Simulation summary

According to r2SCAN, CdHg2ZnTe2S2 in #8 has a highest Γ-point phonon frequency of the simulation cell of 274.6 cm^-1 and an E_mix (ref. CdHg2ZnTe4 and CdHg2ZnS4, both Cm) of 52.48 meV/atom.

According to PET-OMat-S+D3(BJ) (machine-learned potential), As4Te3SeCl4 in P1 has a cell volume per atom of 26 A^3/atom.

At the DD-RSH-CAM level, BaAlGaSe4 in #40 (-3% strain applied along the [001] axis) shows a calculated band gap of 3.9 eV.

At the r2SCAN level, Mg2NF in #166 shows a heat of formation of -1.9 eV atom⁻¹.

At the LDA level, HgSnAs2 in #122 shows a softest optical mode frequency at q = 0 (negative if unstable) of 24.92 cm^-1.

According to r2SCAN+SOC, BeZn2PbTe4 in #111 (remark: doubtful: the gap is so narrow that the bands may be crossed or inverted) has a calculated band gap of 0.1 eV.

At the rev-vdW-DF2 level, Ti4MoAl in #123 (remark: doubtful: it includes the strain energy of another functional's geometry) shows a heat of formation of -0.2 eV atom⁻¹.

According to PET-MAD-S 1.6 (machine-learned potential), MoPd2 in #71 has a heat of formation of -0.1 eV atom⁻¹.

According to r2SCAN, Cs2Na3AgF6 in C2 has a crystallographic density D_x of 4.335 g/cm3, a ⟨d_NN⟩ of 2.369 angstrom, an a of 6.049 angstrom, a b of 11.79 angstrom, a lattice constant c of 6.055 angstrom and an angle β between the conventional lattice vectors a and c of 98.93 degrees.

At the r2SCAN level, Hf2PdCu3 in P4mm shows a crystallographic density D_x of 11.75 g/cm3, a ⟨d_NN⟩ of 2.692 angstrom, an a of 3.337 angstrom, a lattice constant c of 8.303 angstrom and a Cu-site bond length averaged over the 10 nearest neighbours of 2.731 angstrom.

At the PBEsol level, barium zinc oxide in #63 ((010) biaxial strain, ε = +3%) shows a strain energy per atom of 13.41 meV/atom and a mean in-plane stress (negative in compression) of 4.742 GPa.

At the HISS level, CsSbBr6 in #148 shows a calculated smallest valence-to-conduction band gap at the same k-point of 2.833 eV.